## Hf₀.₅Zr₀.₅O₂ in the tetragonal P42/nmc structure with Ca replacing 3.12% of the cations, charge-balanced by vacancies on 1.56% of the O sites, lattice-matched to the polar phase's (111) plane under -1% biaxial strain, own minimum-energy orientation, cation disorder from a single Zr₁₆Hf₁₅CaO₆₃ SQS
HSE06 on r2SCAN+rVV10 geometries results
remark: the same calculation in r2SCAN+rVV10 missed its lab check; the tetragonal cell is distorted, and is tetragonal only on average
energy referenced to the polar Pca21 film: 27.6 meV per formula unit

## non-crystalline In–Ga–Zn oxide with [In]:[Ga]:[Zn] = 1:3:6, O atom (neighbours Zn at 1.88 Å (which has 4 O), Zn at 1.99 Å (4 O), Zn at 2.03 Å (4 O), Zn at 2.09 Å (4 O); 3.8 Å from the defect) at an O vacancy (charge 0; the missing O was bonded to 2 Ga and 2 Zn; nearest metals Ga at 1.4 Å, Ga at 1.6 Å, Zn at 2.1 Å, Zn at 2.5 Å and Zn at 3.3 Å)
r2SCAN results
remark: not checked against measurements; a learned potential made the glass; with the core hole its sign may differ
initial-state contribution to the O 1s binding energy shift from the average over O atoms in the defect-free film: -0.23 eV
defect-induced initial-state shift in the O 1s binding energy of the same atom: -0.40 eV